Calculations on an N atom (bonded to 2 C and W) of intact adsorbed W(NtBu)2(NMe2)2 on pristine ruthenium (0001) substrate (coverage 0.63 per nm²) with r2SCAN+rVV10 (remark: partly dissociated, with a bond stretched by over 18%; at best metastable, as a reacted form is lower) yield a bond length d(N-C) of 1.45 angstrom, a bond length d(N-W) of 1.98 angstrom and a perpendicular height above the outermost heavy atom of the adsorbate-free substrate of 3.5 angstrom.